Computed values

Task: estimate the DFT-r2SCAN result for a (110)-oriented L21 InPd<sub>2</sub>Mn surface (film thickness 8.9 Å).
Answer: surface energy γ 1.20 J/m2

Q: What does DFT-HSE06 give for the (10-10) surface of La6RuSn2 (P-62m) (21.8 Å film) (remark: doubtful: it includes the strain energy of another functional's geometry)?
A: The surface energy γ is 0.84 J/m2.

Q: What does DFT-r2SCAN give for a (100)-oriented RhZrMg surface (Pnma, orthorhombic) (film thickness 11.1 Å)?
A: The surface energy γ is 1.85 J/m2.

Q: What does HSE12s give for a (10-10)-oriented GaScMg surface (P6<sub>3</sub>/mmc, hexagonal) (film thickness 4.1 Å) (remark: doubtful: it includes the strain energy of another functional's geometry)?
A: The surface energy γ is 1.55 J/m2.

Task: estimate the PBEsol+D3 result for the (110) surface of NaAuC2 (P4/mmm) (13.1 Å film) (remark: doubtful: it includes the strain energy of another functional's geometry).
Answer: surface energy γ 0.43 J/m2

Q: What does EAM (force field) give for a (11-20)-oriented Al<sub>3</sub>Ag<sub>5</sub> surface (R3m, rhombohedral) (film thickness 5.8 Å)?
A: The surface energy γ is 1.09 J/m2.

Task: estimate the DFT-PBEsol result for a (110)-oriented Al<sub>5</sub>Ni<sub>2</sub>Co<sub>2</sub>Ru surface (P4mm, tetragonal) (film thickness 6.2 Å).
Answer: surface energy γ 2.12 J/m2

Task: estimate the EAM (force field) result for a (010)-oriented Pt<sub>5</sub>Ta surface (Cmmm, orthorhombic) (film thickness 11.8 Å).
Answer: surface energy γ 1.88 J/m2